DFT results

[PET-OMat-S (machine-learned potential)] TaRuN [P4/nmm]: enthalpy of formation = -0.64 eV per atom
[RPBE] CuGaPCl(11-20) slab [#160], 3.9 Å film: valence band maximum below the vacuum level = 5.54 eV
[DFT (r2SCAN)] AcN (actinium nitride) [#186], (10-10) surface plane, 11.0 Å film: valence band maximum below the vacuum level = 1.88 eV
[PW91] Ti3SiO8 [#21]: volume per atom = 11.0 Å³ per atom